Computed values

crystal  case  theory  remark  result
a-SiO₂ with an OH site density of 4.1 sites/nm²  reaction O-H* + Si3H8 → O-SiH2(SiH3)* + SiH4, 1.45 nm² supercell, gas pressure 10 Pa  transition-state theory on r²SCAN+rVV10  this method missed its lab check on sticking probabilities; one patch of a glass that a learned potential made; the slab has a lower form; with estimated vibrations  log10(A / s⁻¹) for the reaction from the adsorbed state at 250 °C 11.7; decadic logarithm of the rate coefficient in s⁻¹ for reaction out of the adsorbed state at 250 °C -5.2
a-Al₂O₃ with an OH site density of 7.2 sites/nm²  reaction O-H* + MoCl5 → O-MoCl4* + HCl at a full inhibitor layer of ethanol (bound by EtOH + OH* → C2H5O* + H2O; 5.4 per nm²), 1.11 nm² supercell, gas pressure 10 Pa  transition-state theory on r²SCAN+rVV10  not checked against measurements; from a constrained structure, not a true saddle; one patch of a glass that a learned potential made; the slab has a lower form; with estimated vibrations  log10(A / s⁻¹) for the reaction from the adsorbed state at 400 °C 13.2; decadic logarithm of the rate coefficient in s⁻¹ for reaction out of the adsorbed state at 400 °C -1.6